Within r²SCAN+rVV10, F-containing a-Al2O3 after O → 2 F exchange at 3.6 O/nm² (rearranged structure) (1.11 nm² cell) (remark: a rebuilt layer, which a real surface needn't reach; one patch of a glass that a learned potential made) is found to have a mean length of the intact back bonds to O before the modification (surface Al bonded to 1 F of the added atoms) of 1.801 Å and a mean length of the intact back bonds to O after the modification (surface Al bonded to 1 F of the added atoms) of 1.763 Å.